{"formula": "Na2BaSi4", "sg": "Ima2, orthorhombic", "xc": "HSE", "calculated band gap [eV]": 1.55}
{"formula": "Sr3Al2O6", "sg": "I4/mmm", "xc": "DD-r²SCANH with spin-orbit coupling", "calculated band gap [eV]": 5.09, "experiment": "Sr3Al2O6 (Pa-3): band gap 6.3 eV"}
{"formula": "BiScO4", "sg": "I41md, tetragonal", "xc": "HSE", "calculated band gap [eV]": 1.36}
{"formula": "Hg3TeI4", "sg": "Cc, monoclinic", "xc": "HSE", "calculated band gap [eV]": 2.16}
{"formula": "zinc tungsten oxide", "sg": "P2/c, monoclinic", "xc": "G0W0 with spin-orbit coupling", "calculated band gap [eV]": 4.56}
{"formula": "NaRh2Sb", "sg": "Fm-3m, cubic", "xc": "r²SCAN+rVV10", "calculated band gap [eV]": 0.00}
{"formula": "CdSc2S4 thiospinel", "xc": "r²SCANh", "calculated band gap [eV]": 1.97, "experiment": "band gap 2.3 eV (spinel)"}
{"formula": "CaCl2", "sg": "Pbca", "xc": "DD-RSH-CAM", "calculated band gap [eV]": 8.89, "experiment": "CaCl2 (Pnnm): band gap 10.5 eV (single crystal, XPS and quantum yield)"}
{"formula": "Rb2CuTaS4", "sg": "Fddd", "case": "start: r²SCAN", "xc": "GW (G0W0@r²SCAN)", "calculated band gap [eV]": 3.75}
{"formula": "WBe8Ge7As16", "sg": "I-4, tetragonal", "xc": "r²SCAN", "calculated band gap [eV]": 0.40}
{"formula": "Sc3Co4P4", "sg": "Immm, orthorhombic", "xc": "r²SCAN", "calculated band gap [eV]": 0.00}
{"formula": "ScAsTe", "sg": "P4/nmm, tetragonal", "xc": "r²SCANh", "calculated band gap [eV]": 0.00}